GeO2 (C2/m, monoclinic) was studied in B3LYP, where its formation energy equals -1.6 eV/atom. Experimentally, GeO2 (phase not stated) has a formation enthalpy of -131.7 kcal/mol (298 K).
Within r2SCAN+rVV10, BiIn2P (I-42d, tetragonal) is found to have a formation energy of -0.2 eV/atom.